Calculated properties

According to r2SCAN, quasi-harmonic to first order, FeCoB2 [I-4m2] has an average linear CTE at 300 K (r2SCAN) of 7.5 ×10⁻⁶ K⁻¹, an average linear thermal expansion coefficient from 300 to 1000 K calculated with r2SCAN of 9.3 ×10⁻⁶ K⁻¹, a r2SCAN-calculated mean Grüneisen constant at 300 K of 1.58 and an α_V B_T (300 K, r²SCAN) of 6.00 MPa/K.
According to r2SCAN, quasi-harmonic to first order, As6 Pd1 Ru1 [Pn-3] has an average linear CTE at 300 K (r2SCAN) of 7.5 ×10⁻⁶ K⁻¹, an average linear thermal expansion coefficient from 300 to 1000 K calculated with r2SCAN of 8.0 ×10⁻⁶ K⁻¹, a r2SCAN-calculated mean Grüneisen constant at 300 K of 1.35 and an α_V B_T (300 K, r²SCAN) of 2.65 MPa/K.
At the r2SCAN, quasi-harmonic to first order level, Ba2 In2 O6 [Amm2] shows an average linear CTE at 300 K (r2SCAN) of 12.8 ×10⁻⁶ K⁻¹, an average linear thermal expansion coefficient from 300 to 1000 K calculated with r2SCAN of 13.8 ×10⁻⁶ K⁻¹, a r2SCAN-calculated mean Grüneisen constant at 300 K of 1.74 and an α_V B_T (300 K, r²SCAN) of 3.96 MPa/K.
According to r2SCAN, quasi-harmonic to first order, LaNiC [P42/mmc] has an average linear CTE at 300 K (r2SCAN) of 6.0 ×10⁻⁶ K⁻¹, an average linear thermal expansion coefficient from 300 to 1000 K calculated with r2SCAN of 7.0 ×10⁻⁶ K⁻¹, a r2SCAN-calculated mean Grüneisen constant at 300 K of 1.07 and an α_V B_T (300 K, r²SCAN) of 2.15 MPa/K.
At the r2SCAN, quasi-harmonic to first order level, Ga2 Li4 Ru1 [R-3m] shows an average linear CTE at 300 K (r2SCAN) of 29.2 ×10⁻⁶ K⁻¹, a r2SCAN-calculated mean Grüneisen constant at 300 K of 1.04 and an α_V B_T (300 K, r²SCAN) of 2.58 MPa/K.
At the r2SCAN, quasi-harmonic to first order level, Al1 Nb1 O3 [C2/m] shows an average linear CTE at 300 K (r2SCAN) of 3.5 ×10⁻⁶ K⁻¹, an average linear thermal expansion coefficient from 300 to 1000 K calculated with r2SCAN of 4.9 ×10⁻⁶ K⁻¹, a r2SCAN-calculated mean Grüneisen constant at 300 K of 0.81 and an α_V B_T (300 K, r²SCAN) of 2.08 MPa/K.
According to r2SCAN, quasi-harmonic to first order, C1 Ta3 V2 W1 [Fd-3m] has an average linear CTE at 300 K (r2SCAN) of 5.2 ×10⁻⁶ K⁻¹, an average linear thermal expansion coefficient from 300 to 1000 K calculated with r2SCAN of 5.8 ×10⁻⁶ K⁻¹, a r2SCAN-calculated mean Grüneisen constant at 300 K of 1.50 and an α_V B_T (300 K, r²SCAN) of 3.80 MPa/K.
When TaSi2 (P6222) is measured, the linear thermal expansion coefficient is 8.9 10⁻⁶/K (hexagonal). According to r2SCAN, quasi-harmonic to first order, C40 TaSi2 [P6_222] has an average linear CTE at 300 K (r2SCAN) of 7.0 ×10⁻⁶ K⁻¹, an average linear thermal expansion coefficient from 300 to 1000 K calculated with r2SCAN of 7.7 ×10⁻⁶ K⁻¹, a r2SCAN-calculated mean Grüneisen constant at 300 K of 1.59 and an α_V B_T (300 K, r²SCAN) of 4.01 MPa/K.
According to r2SCAN, quasi-harmonic to first order, Ga1 Mg6 O8 [Fm-3m] has an average linear CTE at 300 K (r2SCAN) of 11.6 ×10⁻⁶ K⁻¹, an average linear thermal expansion coefficient from 300 to 1000 K calculated with r2SCAN of 14.0 ×10⁻⁶ K⁻¹, a r2SCAN-calculated mean Grüneisen constant at 300 K of 1.53 and an α_V B_T (300 K, r²SCAN) of 4.93 MPa/K.
According to r2SCAN, quasi-harmonic to first order, ε1-Cu3Ge has an average linear CTE at 300 K (r2SCAN) of 19.1 ×10⁻⁶ K⁻¹, a r2SCAN-calculated mean Grüneisen constant at 300 K of 2.49 and an α_V B_T (300 K, r²SCAN) of 8.00 MPa/K.
At the r2SCAN, quasi-harmonic to first order level, B5 Th1 Y1 [P2_1/c] shows an average linear CTE at 300 K (r2SCAN) of 5.3 ×10⁻⁶ K⁻¹, an average linear thermal expansion coefficient from 300 to 1000 K calculated with r2SCAN of 7.1 ×10⁻⁶ K⁻¹, a r2SCAN-calculated mean Grüneisen constant at 300 K of 1.07 and an α_V B_T (300 K, r²SCAN) of 2.19 MPa/K.
At the r2SCAN+rVV10, quasi-harmonic to first order level, Ge1 P3 [R-3m] shows an average linear CTE at 300 K (r2SCAN) of 11.1 ×10⁻⁶ K⁻¹, an average linear thermal expansion coefficient from 300 to 1000 K calculated with r2SCAN of 11.8 ×10⁻⁶ K⁻¹, a r2SCAN-calculated mean Grüneisen constant at 300 K of 0.79 and an α_V B_T (300 K, r²SCAN) of 1.62 MPa/K.
At the r2SCAN, quasi-harmonic to first order level, Ba1 Ca1 F6 La2 O2 [Pmma] shows an average linear CTE at 300 K (r2SCAN) of 17.2 ×10⁻⁶ K⁻¹, an average linear thermal expansion coefficient from 300 to 1000 K calculated with r2SCAN of 18.4 ×10⁻⁶ K⁻¹, a r2SCAN-calculated mean Grüneisen constant at 300 K of 2.02 and an α_V B_T (300 K, r²SCAN) of 4.56 MPa/K.
At the r2SCAN, quasi-harmonic to first order level, Al1 La3 O6 [Cmc2_1] shows an average linear CTE at 300 K (r2SCAN) of 9.2 ×10⁻⁶ K⁻¹, an average linear thermal expansion coefficient from 300 to 1000 K calculated with r2SCAN of 10.2 ×10⁻⁶ K⁻¹, a r2SCAN-calculated mean Grüneisen constant at 300 K of 1.56 and an α_V B_T (300 K, r²SCAN) of 3.33 MPa/K.
According to r2SCAN, quasi-harmonic to first order, Al2 Cr1 V1 [Fm-3m] has an average linear CTE at 300 K (r2SCAN) of 11.4 ×10⁻⁶ K⁻¹, an average linear thermal expansion coefficient from 300 to 1000 K calculated with r2SCAN of 12.5 ×10⁻⁶ K⁻¹, a r2SCAN-calculated mean Grüneisen constant at 300 K of 1.51 and an α_V B_T (300 K, r²SCAN) of 3.81 MPa/K.
According to r2SCAN, quasi-harmonic to first order, Au3 Bi4 Sm3 [I-43d] has an average linear CTE at 300 K (r2SCAN) of 14.4 ×10⁻⁶ K⁻¹, an average linear thermal expansion coefficient from 300 to 1000 K calculated with r2SCAN of 14.6 ×10⁻⁶ K⁻¹, a r2SCAN-calculated mean Grüneisen constant at 300 K of 2.12 and an α_V B_T (300 K, r²SCAN) of 3.25 MPa/K.